* amorphous ternary oxide containing indium and gallium in a mole ratio of 3 to 1, H atom (of a hydroxyl; nearest O at 0.977 and 1.99 Å; its O has Ga at 1.85 Å (which has 4 O), In at 2.27 Å (6 O), In at 2.40 Å (6 O)) at interstitial H (charge -1; as a hydroxyl; nearest metals Ga at 2.3 Å, In at 2.6 Å, In at 2.8 Å, Ga at 3.0 Å and In at 3.3 Å): HSE06 on r2SCAN geometries (remark: such values missed their lab check, which had only other elements; a learned potential made the glass; the structure isn't a minimum in HSE06; it may ionize in a larger cell; metals trap two of the electrons, and in HSE06 such forms are almost never as stable as charge +1; includes a lasting rearrangement of the glass) quadrupole coupling C_Q of ²H 0.262 MHz, field-gradient asymmetry η 0.08
* aqueous oxidation of the Ge-Ge bond of GeH3-GeH3 (a cluster model of germanium) by H2O2 with F⁻, +3 explicit H2O, [preassociated etchant] = 1 M, one-step oxidation: ωB97M-V/SMD//B3LYP-D4 (remark: this method missed its lab check; ωB97M-V's barriers for Ge and SiGe are far above those from measured etch rates) gas-phase electronic part of the Gibbs energy barrier at 25 °C 69.3 kJ/mol, continuum solvation part of the Gibbs energy barrier at 25 °C 51.0 kJ/mol, zero-point part of the Gibbs energy barrier at 25 °C -3.1 kJ/mol, thermal enthalpy part of the Gibbs energy barrier at 25 °C 0.9 kJ/mol, entropic (-TΔS) part of the Gibbs energy barrier at 25 °C 46.5 kJ/mol
* amorphous ternary oxide containing gallium and zinc in a mole ratio of 5 to 1, Ga atom (bonded to 4 O; 3.70 Å from the defect) at an O vacancy holding one H (charge -1; as H on metal; the missing O was bonded to 3 Ga; nearest metals Ga at 1.6 Å, Ga at 1.7 Å, Ga at 2.1 Å, Ga at 3.2 Å and Ga at 3.6 Å): LAK on r2SCAN geometries (remark: such values missed their lab check; a learned potential made the glass; metals trap two of the electrons) quadrupole coupling C_Q of ⁷¹Ga -34.4 MHz
* bare (110) face of InP, surface In atom (bonded to 3 P, and to N of the adsorbate; 0.4 Å below the adsorbate-free surface's top heavy atom) beside the adsorbed product of the step Ti(NMe2)4 → Ti(NMe2)3* + NMe2*, surface concentration Γ = 0.68 nm⁻²: PBEsol ΔSCF on r2SCAN+rVV10 geometries (remark: its lab check passed, but had no case like this; the product may have lower forms) core-level In 3d5/2 binding-energy shift (relative to the substrate's own line) -0.04 eV
* hydroxylated (-111) surface of monoclinic HfO2 with 2.3 terminal and 2.3 bridging OH groups per nm², C atom (in C4FeO4; bonded to O and Fe; one of 4 alike) of the adsorbed product of the step Fe(CO)5 → Fe(CO)4* + CO, surface concentration Γ = 0.76 nm⁻²: PBEsol ΔSCF on r2SCAN+rVV10 geometries (remark: not checked against measurements; the product may have lower forms; less sure, as electrons probably drifted into a level that the hole pulls down) core-level C 1s binding-energy shift (relative to C bonded to O and Fe in gaseous Fe(CO)5, a mean over 5 such atoms) -1.86 eV
* BAs (F-43m) with a substitutional silicon concentration of 1.1×10²¹ cm⁻³ (3.12% of the arsenic sublattice), neutral dopants on a regular lattice, r2SCAN cell of the dopant-free crystal, SOC off: TASK on r2SCAN geometries (remark: the same calculation in HSE06 missed its lab check) computed change in the band gap on doping (between the host-like band edges) -0.056 eV
* amorphous ZrO2 network, one triplet O2 molecule, most favorable site in one cell, center to nearest glass atom 1.92 Å before insertion, shortest contact after insertion 2.37 Å for O–Zr, no thermal motion: r2SCAN+rVV10 (remark: a learned potential made the glass; the search can miss sites where the gas takes an electron or reacts) Bader charge of the molecule -0.20 e, share of the free molecule's spin that stays on it 0.90, bond length in the molecule 1.238 Å, largest displacement of an atom of the glass 0.54 Å, strain energy of the glass 0.43 eV
* interstitial O near the interface of monoclinic HfO2(001) on amorphous SiO2, 0.3 Å into the monoclinic HfO2 from interface 2, bonded to 2 O at charge +2, bonded to 2 Hf + 1 Si at charge -2: HSE (remark: one site in one model; this method missed its lab check) transition level above valence band of monoclinic HfO2 (0/-2) 2.51 eV, transition level below conduction band of monoclinic HfO2 (0/-2) 3.17 eV, transition level above valence band of amorphous SiO2 (0/-2) 3.12 eV, transition level below conduction band of amorphous SiO2 (0/-2) 4.35 eV
* Q³ α-cristobalite SiO2(101) surface (4.9 SiOH nm⁻²), band of the rock of CH2 bonded to two C (mixed with the C-C stretch of CH2 bonded to two C; the 3rd highest in wavenumber of 5 such; one mode per cell) at the reacting site after the step O-H* + Ir(EtCp)(cod) → O-Ir(cod)* + EtCpH (cod = 1,5-cyclooctadiene), 1.6 nm² per periodic cell: r2SCAN+rVV10 (remark: such values missed their lab check in r2SCAN+rVV10; the product may have lower forms) harmonic wavenumber 817 cm-1, harmonic wavenumber with D in place of H 701 cm-1
* aniline adsorbed on AlN(0001), with three F for every four top Al atoms, 1.00 intact molecules per nm²: HSE06-D3//r2SCAN+rVV10 (remark: not checked against measurements; the slab has an unscreened polarization field; a bond of the surface opens) adsorption energy (negative if bound) -3.73 eV
* P at the coincidence interface of Ir(111) with N-terminated WC-type TaN(0001), most stable interstitial site, one solute atom per 1.02 nm², matched at 16:13 surface cells, rotated by 13.9°, TaN strained by 2.7% and 2.7%: r²SCAN (remark: not checked against measurements; an idealized interface, with no sites tried inside the TaN) segregation energy from a substitutional site in bulk Ir (negative if bound) -2.21 eV
* β-Si3N4, Re_Si center, charge +1, spin 1, about Cs symmetry, nucleus: Si with 4 N at 1.73 to 1.76 Å, 3.25 Å from the atom with the most spin, mean of 2 alike: HSE (remark: the isotropic part lacks core polarization) principal ²⁹Si hyperfine value (smallest in size) -13.3 MHz, principal ²⁹Si hyperfine value (middle in size) -13.5 MHz, principal ²⁹Si hyperfine value (largest in size) -17.5 MHz